Computed values

Formula  Symmetry  System  Theory  Shear stress component [GPa]
PtSnTiS6  P3m1  sheared by +3.6% between the [1-100] and [11-20] axes  optB88-vdW  1.914